Computed values

Formula  Space group  Case  Functional  Remark  Result
the aqueous cleavage of the Nb-O bond of NbO(OH)2-ONbO(OH)2 (a cluster model of Nb2O5) by acid hydrolysis with H3O⁺  -  3 further explicit waters, etchant at 1 mol/L, hydrolysis  LC-ωPBE-D3(BJ)/SMD//B3LYP-D4  this method missed its lab check; includes the metal's uptake of water; the metal may hold too few waters; forms with a further bridge, which can be much lower, were left out  ΔG(separated reactants → reactant complex) at 25 °C -13.9 kJ mol⁻¹; product-complex free energy at 25 °C, referenced to the free reactants 35.7 kJ mol⁻¹
gaseous SiClBr  -  name: bromochlorosilylene  ωB97M-V without VV10//ωB97X-D3(BJ)  -  molecular dipole moment 1.05 D; average static electronic dipole polarizability 9.86 Å³
tetragonal Mg2Rh5GeB2  P4/mbm  r²SCAN geometry  PBEsol + Boltzmann transport with a constant relaxation time  the same calculation in r2SCAN missed its lab check on Hall coefficients for a constant mean free path  initial slope dρ_H/dB of the ordinary Hall resistivity for B ∥ a at 295 K (negative if electron-like) 11.6 ×10⁻¹⁰ m³/C; ordinary Hall coefficient R0 in the low-field limit (T = 295 K, H ∥ c, negative for electrons) 7.54 ×10⁻¹⁰ m³/C; directional mean of the ordinary Hall coefficient for ωcτ ≪ 1 at 295 K (RH < 0 for electrons) 10.2 ×10⁻¹⁰ m³/C
reaction AlCl2(NH3)(g) + e⁻ → AlCl2(g) + NH3⁺(g) + 2e⁻  -  -  PBE0-D3(BJ)//ωB97X-D3(BJ)  not checked against measurements  thermochemical reaction threshold ΔE(0 K) 11.21 eV
the reaction Ni(CH3N(CH3)CH2C(CH3)O)(dmap)* → Ni(dmap)* + CH3N(CH3)CH2C(CH3)O* on Ni(111)  -  dmap: 1-dimethylamino-2-propoxide  r2SCAN+rVV10//rev-vdW-DF2  this method puts whole depositions too far uphill  ΔE of reaction with adsorbates at infinite separation -0.15 eV
H interstitial close to the Ge(001)/GeO2 interface  -  0.8 Å into the amorphous GeO2 from interface 1, bonded to 1 O at charge +1, bonded to 1 O at charge -1, Fermi level at the VBM of Ge, against H2 molecules  r2SCAN meta-GGA  one site in one model; includes a wider rearrangement of the stack; the H stays a proton, with its electrons on the stack's own atoms; not checked against measurements  formation energy of the defect with charge q = -1 0.89 eV
amorphous MoO3 with 4.1 OH per nm² (a model of molybdenum's native oxide)  -  reaction O-H* + Mo(cht)(CO)3 → O-Mo(CO)3(cht·H)* (Mo(cht)(CO)3 = tricarbonyl(cycloheptatriene)molybdenum), 1.46 nm² cell, gas at 10 Pa  transition-state theory on optB88-vdW//r2SCAN+rVV10  r2SCAN+rVV10 missed its lab check on sticking probabilities; an electron probably moves on adsorption; its electronic state is in doubt; one patch of a glass that a learned potential made; with estimated vibrations  log₁₀ of the net reaction rate per surface site (s⁻¹) at 150 °C, side reactions ignored -12.2; log₁₀ of the net reaction rate per surface site (s⁻¹) at 250 °C, side reactions ignored -9.7; log₁₀ of the net reaction rate per surface site (s⁻¹) at 350 °C, side reactions ignored -8.5; log₁₀ of the net reaction rate per surface site (s⁻¹) at 450 °C, side reactions ignored -7.6
ordinary near-interfacial Si–Si bond in a SiO2-on-Si0.5Ge0.5(001) stack (Si0.5Ge0.5 strained to a∥ = a_Si)  -  1.6 Å into the Si0.5Ge0.5 from interface 1, total charge +1, reaction: Si-H-Si → Si-Si + H on a nearby anion  HISS  one path at one site in one model; not checked against measurements  activation barrier in the forward direction 1.77 eV
perovskite SrHfO3  -  (111) film at -2% biaxial strain, space group P21/c  DFT-LDA  not checked against measurements  strain energy relative to the unstrained cell 49.3 meV per formula unit; avg. in-plane stress (tensile +, compressive −) -6.5 GPa
non-crystalline Al2O3 layer over a non-crystalline InGaZnO4 underlayer  -  Ga atom (bonded to 5 O at 1.87 to 2.03 Å; 5.6 Å into the amorphous InGaZnO4 from the interface) in a stack  r2SCAN ΔSCF on HSE06 geometries  atoms' shifts narrowly missed their lab check; one small model of the interface  Ga 2p XPS peak shift towards higher binding energy from the average position inside the amorphous InGaZnO4 -0.07 eV
Mg–Cs pair (neutral atoms, isolated)  -  lowest state found, E_int/Vnn, with Vnn the nuclear repulsion energy  scalar-relativistic r2SCAN  not checked against measurements  screening function at r = 0.5 Å 0.0653; screening function at r = 0.6 Å 0.0468; screening function at r = 0.7 Å 0.0337; screening function at r = 0.8 Å 0.0240; screening function at r = 0.9 Å 0.0175; screening function at r = 1 Å 0.0132
Rb–Te pair (neutral atoms, isolated)  -  lowest state found, referenced to the free atoms  scalar-relativistic CCSD(T)  not checked against measurements  interaction energy at a separation of 1.5 Å 39.28 eV; interaction energy at a separation of 1.6 Å 27.52 eV; interaction energy at a separation of 1.8 Å 13.73 eV; interaction energy at a separation of 2 Å 6.531 eV; interaction energy at a separation of 2.2 Å 2.479 eV; interaction energy at a separation of 2.4 Å 0.234 eV
non-crystalline In–Ga–Zn oxide with [In]:[Ga]:[Zn] = 5:1:3  -  Zn atom (neighbours O at 1.88, 1.97, 1.98 and 2.17 Å; nearest metal In at 2.90 Å; 3.97 Å from the defect) at interstitial H (charge +1; as a hydroxyl; nearest metals In at 2.5 Å, In at 2.5 Å, In at 3.0 Å, In at 3.0 Å and In at 3.0 Å)  r2SCAN meta-GGA  such values missed their lab check; a learned potential made the glass  C_Q (e²qQ/h) of ⁶⁷Zn 46.2 MHz; electric-field-gradient (EFG) asymmetry η 0.45
OH-containing amorphous SiO2 (OH/Si molar ratio 1/6, cell composition Si36O75H6)  -  reaction Si-OH + H2 → Si-H + H2O of one molecule with one Si-OH bond, for one reaction site picked to give a low-energy transition state, where O joining 1 H and 1 Si at 118° is displaced from Si bonded to 4 O, breaking a 1.62 Å bond  r2SCAN+rVV10  this method missed its lab check on reaction energies; the glass is a bond-switching model  overall reaction energy from the separated molecule and glass to the reacted glass and gaseous by-product (negative if exothermic) 1.20 eV
monoclinic gallia  -  As_O defect, threefold-coordinated O site with two tetrahedral Ga neighbors, -1 charge state, As displaced off-site, free-carrier scattering neglected, defect concentration 1×10²⁰ cm⁻³, directionally averaged  PBEsol (partly with r2SCAN force constants) + T-matrix and Boltzmann transport  the same calculation in r2SCAN missed its lab check on dopants that give free carriers  phonon thermal conductivity at 300 K with the defect's mass mismatch but unchanged force constants 16.0 W/mK
an adlayer of NH2 on Ru(10-15)  -  1.35 nm² cell  RPBE//rev-vdW-DF2  at best metastable in rev-vdW-DF2; a forced packing, past saturation  mean formation energy per adsorbate at 17.7 per nm², against NH3(g) and H2(g) 0.98 eV
single O2 molecule in an interstitial position in amorphous 5:1 In-Zn oxide  -  averaged over sites lining the voids  DD-PBE0  a learned potential made the glass; not checked against measurements, and a related check on crystals missed  effective U parameter (correlation energy) 0.45 eV
gaseous MoEt⁻  -  quintet, anion of: ethylmolybdenum  PBE0-D3(BJ)//ωB97X-D3(BJ)  -  ΔE_elec (septet minus quintet) 0.18 eV
hexagonal indium(III) arsenide  P6_3mc  (0001) I2 intrinsic stacking fault, repeat distance 50 Å  TASK on r2SCAN geometries  not checked against measurements; a shift away from the gap comes only from the repetition  calculated decrease in band gap 0.011 eV; ΔE_VBM (E_VBM minus that of the perfect crystal) -0.004 eV; ΔEc relative to the perfect crystal (positive = higher in energy) -0.015 eV
tetragonal tungsten silicide  I4/mmm  silver diffusion via vacancies, W-substitutional, in a pair with V_W, rich limits at Δμi = 0 or zero vacancy formation energy, whichever is reached first, without other compounds  r2SCAN meta-GGA  this method missed its lab check; may not be converged with the cell's size; an upper bound; diffusion in real samples may be far faster  W-rich activation energy for diffusion via equilibrium vacancies 9.98 eV; Si-rich activation energy for diffusion via equilibrium vacancies 9.05 eV
nickel disilicide  -  close-packed step with a triangular microfacet (type B) between (111) terraces, fluorite structure, unreconstructed, terrace ending in a whole Si-Ni-Si layer, one layer high, from the vicinal (221) surface with terraces 11.0 Å wide, third lowest-energy edge termination in PBEsol at midway chemical potentials, whose least coordinated atom is Si with 4 neighbours, with 1 more Si atom per period than the crystal and its terraces would have  LDA on rescaled PBEsol geometries  such dipoles came out smaller than the few measured ones  step-edge dipole p_step per unit cell along the step (positive if the work function drops) -0.356 D
N2O on the 2×1 reconstructed Si(100) surface terminated by one F per dimer atom  -  coverage 0.85 × 10¹⁴ cm⁻², molecular state  r2SCAN+rVV10  at best metastable, as a reacted form is lower in r2SCAN+rVV10  net atoms-in-molecules (Bader) charge on the adsorbate -0.01 e; VL shift upon adsorption -0.10 eV
the aqueous equilibrium [Co(H2O)6]²⁺ + C2H3N3 ⇌ [Co(C2H3N3)(H2O)5]²⁺ + H2O  -  ligand, in any protonation state: 1,2,3-triazole  r2SCAN-D4/SMD//B3LYP-D4 with no outer waters  the same calculation in ωB97M-V/SMD missed its lab check; the method's mean absolute error on like measurements is 8.8 log units  log10 of the association constant at 25 °C 0.7
MoI* on O-precovered Mo(110), 6.2 O nm⁻²  -  in-plane cell area 1.12 nm²  RPBE//rev-vdW-DF2  the same calculation in rev-vdW-DF2 missed its lab check on clean surfaces; an adsorbed state may be short-lived  change in E_ads with respect to the pristine surface (positive = less strongly bound) 1.37 eV